Simulation summary

Within r²SCAN+rVV10, C8H9NO4S (P-1) is found to have a mean Bader basin volume (C) of 10.0 Å³, a mean Bader basin volume (H) of 5.4 Å³, a mean Bader basin volume (O) of 17.7 Å³, a mean Bader basin volume (N) of 13.4 Å³ and a mean Bader basin volume (S) of 5.5 Å³. EuB2S4 (P21/c) was studied in DFT (r2SCAN), where its magnetisation equals 0.63 T. Within DFT (r2SCAN), NaGaMo2O8 (C2/c) is found to have an electrons per atom (filled shells, Ga 4s) of 0.4, a band centre from the valence band top (filled shells, Ga 4s) of -6.00 eV, an electrons per atom (filled shells, Ga 4p) of 0.7, a band centre from the valence band top (filled shells, Ga 4p) of -4.03 eV, an electrons per atom (filled shells, Mo 4d) of 3.4 and a band centre from the valence band top (filled shells, Mo 4d) of -3.43 eV. Within DFT (r2SCAN), Pt8ZnB2 (C2/m) is found to have a states at the Fermi level of 0.42 per eV per atom. Li15Ge4 (I-43d) was studied in DFT (r2SCAN) (remark: metallic, and in good metals electrons carry most of the heat), where its electronic thermal conductivity by Wiedemann Franz at 300 K equals 4.9 W/(m K), its bulk over shear modulus equals 1.44, its longitudinal sound speed equals 5.12 km/s, its transverse sound speed equals 3.08 km/s, its mean sound speed equals 3.40 km/s, its Debye temperature equals 402 K and its minimum lattice thermal conductivity equals 0.99 W/(m K). Within r²SCAN+rVV10, La2In3SnTe6 (C2/m) is found to have an electrons per atom (filled shells, La 5d) of 1.9, an electrons per atom (filled shells, La 4f) of 0.2, a band centre from the Fermi level (filled shells, La 4f) of -1.69 eV, an electrons per atom (filled shells, In 5s) of 1.7, a band centre from the Fermi level (filled shells, In 5s) of -3.49 eV and an electrons per atom (filled shells, In 5p) of 1.3. Within r²SCAN shifted to the HSE06 gap + spin-orbit coupling, PbSe (Cmcm) is found to have a refractive index at long wavelengths of 4.20, an electronic permittivity of 17.6, a refractive index at 589 nm of 4.59, a birefringence at long wavelengths of 0.966, a birefringence at 589 nm of 0.625 and an onset of direct absorption at 1 per μm of 0.91 eV. Experiment gives PbSe (cubic, Fm-3m) an electronic permittivity of 24. Experiment gives PbSe (rock salt, Fm-3m) a refractive index of 4.8 (300 K). Within r²SCAN+rVV10, Rb3ZnBr6 (Cmc21) is found to have a mean Bader charge (Rb) of 0.86 e, a mean Bader charge (Zn) of 1.01 e and a mean Bader charge (Br) of -0.60 e.